Calculated properties

Task: estimate the HISS result for interstitial Si in alpha-quartz SiO2 [P3221] (net spin 0 μB at charge +4 and 1 μB at charge +3, in a metastable form at charge +3) (remark: one charge is never the lowest (negative U); an unsure charge correction; from an extrapolated curve; such values missed their lab check).
Answer: relaxation energy (charge +3, from the geometry of charge +4) 3.72 eV

Q: What does HSE06 on r2SCAN geometries give for an In atom (bonded to 6 O; 2.64 Å from the defect) at interstitial H (charge +1; as a hydroxyl; nearest metals Zn at 2.5 Å, In at 2.6 Å, In at 2.6 Å, In at 2.7 Å and Ga at 2.9 Å) in amorphous InGaZnO4 of low density (5.53 g/cm³) (remark: such values missed their lab check, which had only other elements; a learned potential made the glass)?
A: The quadrupole coupling C_Q of ¹¹⁵In is 97 MHz.

Q: What does detailed balance with unit sticking on RPBE//rev-vdW-DF2 give for MoOBr₄ on Mo(110) (remark: the same calculation in rev-vdW-DF2 missed its lab check on binding energies; some starts fell apart, so it may be short-lived)?
A: The log10 of the desorption rate constant in s⁻¹ (200 °C) is -27.2, the log10 of the desorption rate constant in s⁻¹ (300 °C) is -19.4 and the log10 of the desorption rate constant in s⁻¹ (400 °C) is -14.0.

Q: What does LC-ωPBE-D3(BJ)/SMD//B3LYP-D4 give for the oxidation of the Ge–Si bond in the SiGe cluster model Ge(SiH₃)(OH)₂-SiH₃ by ClO⁻ in water (3 additional H2O treated explicitly, etchant at 1 mol dm⁻³, oxidation in one elementary step as an alternative to the lowest route found) (remark: this method missed its lab check; ωB97M-V's barriers for Ge and SiGe are far above those from measured etch rates)?
A: The Gibbs energy barrier at 25 °C (largest rise from the reactants or any minimum reached first) is 69.2 kJ/mol.

Q: What does rev-vdW-DF2//r2SCAN+rVV10 give for the removal of one surface atom as NH3(g) on AlN(10-10) surface carrying 6.5 adsorbed hydrogen atoms per nm², with no adsorbates beforehand (A = 0.93 nm² per surface cell) (remark: not checked against measurements; an upper bound)?
A: The removal energy (at the easiest site found, with any ligands taken from the surface) is 5.70 eV.

Task: estimate the ωB97M(2)//PBE0-D3(BJ) result for the gas-phase reaction Hdmap → CH3N(CH3)CH2CHCH2 + H2O (Hdmap: 1-dimethylamino-2-propanol) (remark: not checked against measurements).
Answer: reaction enthalpy at 298 K 68.2 kJ/mol

Task: estimate the HSE06 hybrid DFT result for substitutional tin next to an interstitial fluorine atom in diamond cubic Si (charge 0, spin 1/2, about Cs symmetry, nucleus: Si with 3 Si at 2.33 to 2.34 Å and 1 Sn at 2.51 Å, 2.51 Å from the atom with the most spin, mean of 2 alike) (remark: this charge is never the stable one; probably depends on the cell's size; the isotropic part lacks core polarization).
Answer: principal ²⁹Si hyperfine value (smallest in size) -35.4 MHz, principal ²⁹Si hyperfine value (middle in size) -36.1 MHz and principal ²⁹Si hyperfine value (largest in size) -44.3 MHz

Task: estimate the rev-vdW-DF2 with HSE06 band edges result for a gallium atom occupying a hafnium lattice site in ordered Hf₀.₅Zr₀.₅O₂ [Cmmm] (Δμ_i = 0 for all elements, relative to the elemental phases) (remark: not checked against measurements).
Answer: formation energy with Fermi level in mid gap 5.60 eV and most stable charge with Fermi level in mid gap -1 e

Q: What does RPBE//PBE0-D3(BJ) give for the gas-phase reaction CH3CH(CH3)NCHCHNH → CH3CHNCHCHNH + CH3?
A: The reaction enthalpy at 298 K is 245.1 kJ/mol.

Q: What does transition-state theory on rev-vdW-DF2//r2SCAN+rVV10 give for the reaction O-H* + AlMe3 → O-AlMe2* + CH4 (first ligand exchange) on amorphous Ta₂O₅ with 4.7 OH/nm² (lateral cell area of 1.27 nm²) (remark: r2SCAN+rVV10 missed its lab check on barriers; one patch of a glass that a learned potential made)?
A: The log10 of the rate constant of crossing the barrier in s⁻¹ (from the adsorbed state, 100 °C) is 11.1, the log10 of the rate constant of crossing the barrier in s⁻¹ (from the adsorbed state, 200 °C) is 11.3, the log10 of the rate constant of crossing the barrier in s⁻¹ (from the adsorbed state, 300 °C) is 11.5 and the log10 of the rate constant of crossing the barrier in s⁻¹ (from the adsorbed state, 400 °C) is 11.6.

Task: estimate the RPBE//r2SCAN+rVV10 result for the reaction 1/2 H2(g) → H(surface) on H-adsorbed Al(111) (θ = 1.2 H/nm², initially adsorbate-free surface) (A = 0.83 nm² per surface cell) (remark: r2SCAN+rVV10 missed its lab check).
Answer: mean reaction energy (from zero up to this coverage) 0.36 eV

Q: What does HSE06 hybrid DFT give for a nitrogen atom occupying an oxygen lattice site in c-In₂O₃ (charge +3, spin 1, about C1 symmetry, nucleus: O with 4 In at 2.06 to 2.30 Å, 3.22 Å from the atom with the most spin)?
A: The principal ¹⁷O hyperfine value (smallest in size) is 0.00 MHz, the principal ¹⁷O hyperfine value (middle in size) is -0.04 MHz, the principal ¹⁷O hyperfine value (largest in size) is -6.17 MHz and the core-polarization part of the isotropic ¹⁷O hyperfine coupling is 1.63 MHz.

Task: estimate the ωB97M-V//r2SCAN+rVV10 result for CH₄ adsorbed on monolayer MoS₂ (freestanding) (non-dissociative adsorption, θ = 0.72 nm⁻²) (remark: not checked against measurements).
Answer: adsorption energy (negative if bound) -0.14 eV

Q: What does transition-state theory on rev-vdW-DF2//r2SCAN+rVV10 (no better than guessing on published processes) give for the initial uptake of bis(ethylcyclopentadienyl)ruthenium after the inhibitor benzotriazole (100 Pa; a full layer wherever it stays) on bare Cu(111) versus methylated amorphous SiO2 (a model of SiOCH), with 2.8 Si-CH3 and 1.4 OH per nm² (precursor at 10 Pa) (remark: this method missed its lab check on sticking probabilities; first steps on ideal surfaces, not a film's selectivity; one patch of a glass that a learned potential made; the limits are for a further step that takes 1 s or no time; the slab may have a lower form; this approach missed its lab check on selectivity; uptake on Cu(111) is rough; uptake on SiOCH may be too high)?
A: The lower limit of log10 of the uptake rate on Cu(111) over that on SiOCH (150 °C) is -30.5 and the upper limit of log10 of the uptake rate on Cu(111) over that on SiOCH (150 °C) is -27.5.

Task: estimate the ωB97M-V//ωB97X-D3(BJ) result for gas-phase O atom loss from LuO⁺ to form Lu⁺ (remark: not checked against measurements).
Answer: dissociation energy at 0 K 5.03 eV

Task: estimate the binary-encounter-Bethe (BEB) theory on Hartree-Fock orbitals with an ωB97M-V threshold result for gaseous GeClBr2 (name: dibromochlorogermyl radical) (remark: not checked against measurements).
Answer: electron-impact ionization rate coefficient (Maxwellian electrons, kT = 2 eV) 3.4e-16 m³/s, electron-impact ionization rate coefficient (Maxwellian electrons, kT = 3 eV) 3e-15 m³/s, electron-impact ionization rate coefficient (Maxwellian electrons, kT = 5 eV) 2e-14 m³/s and electron-impact ionization rate coefficient (Maxwellian electrons, kT = 10 eV) 1e-13 m³/s